First-principles data

Formula & Symmetry & Case & Functional & Remark & Result \\
\hline
reaction Ti(C6H6)* → Ti(cyclo[CCHCHCHCHCH])* + H* on Si/Ti-terminated C54-TiSi2(131) (axes a < b < c) & - & - & optB88-vdW//rev-vdW-DF2 & this method puts whole depositions too far uphill & ΔE_rxn (species adsorbed separately) 0.42 eV \\
Rh & Fm-3m & cleavage through a sheet of Fe on Rh sites in the (111) plane, 4.0 Fe per nm² or 1 per 4 primitive cells of the plane, neutral cell, cut between atomic planes 2.19 Å apart & DFT-r2SCAN & not checked against measurements; r2SCAN probably overstates the clean faces' magnetism & rigid ΔW_sep per Fe atom (doped minus pure crystal) 0.02 eV; ideal cleavage strength (rigid separation) 33.9 GPa; relative change in cohesive strength (peak traction) vs. the pure crystal -1.9 % \\
otherwise H-covered (0001) surface of 4H-SiC & - & reaction PH3(g) → PH2* + H* (dissociative adsorption) at two neighbouring top atoms (bare Si and bare Si), 0.98 nm² surface cell & ωB97M-V//r2SCAN+rVV10 & r2SCAN+rVV10 missed its lab check on barriers; a spin crossing wasn't calculated; its electronic state is in doubt & E_TS − E(separated reactants) -1.20 eV \\
W_Ni in a-Ni55W45 & - & unweighted average over sites & PBEsol on r2SCAN geometries & not checked against measurements; a learned potential made the glass; only 1 site gave a value; sites were chosen for an easy hop of the host's atom & vacancy exchange barrier with a neighboring Ni vacancy 0.23 eV \\
single H trapped in an O vacancy in amorphous In2O3 (150-atom models) & - & 7 sites able to capture electrons sampled, E_F − E_CBM = 0 & DFT-HSE06 & a learned potential made the glass; not checked against measurements & fraction of sites where charge state +1 has the lowest formation energy 100 % \\
interstitial H in amorphous In-Ge oxide (In:Ge = 5:1) & - & 155-atom sample no. 3 & DFT-r2SCAN & a learned potential made the glass; not checked against measurements & average site energy over all O sites, referenced to the lowest-energy configuration found, q = +1 0.72 eV; energy standard deviation across all O sites, charge +1 0.34 eV \\
hydroxylated α-Al2O3(0001), with 15.3 bridging OH per nm² & - & band of the symmetric Al-O stretch of O bonded to three Al (mixed with the rock of CH3 bonded to Al; one mode per cell) at the reacting site after the step O-SiMe3* + AlMe3 → O-AlMe2* + SiMe4 (earlier: SiMe3(NMe2) binds at O-H and loses NMe2 as HNMe2), 1.4 nm² cell & DFT-PBEsol & not checked against measurements; the product may have lower forms; less sure, as it couples to atoms that were held; rough, from few k-points & in-plane infrared intensity I_x + I_y per cell 65 km/mol \\
oxygen-doped P6₃mc InN with 1.39% substitution on the nitrogen sublattice (4.5×10²⁰ dopant atoms/cm³) & - & periodic dopants in charge state q = 0, undoped lattice parameters from r2SCAN, w/o SOC & TASK on r2SCAN geometries & the same calculation in HSE06 missed its lab check & optical effective mass for E ∥ c (pure host, rigid bands, equal electron count) 0.288 m_e; optical effective mass perpendicular to the c axis (undoped host, rigid bands, same electron concentration) 0.318 m_e \\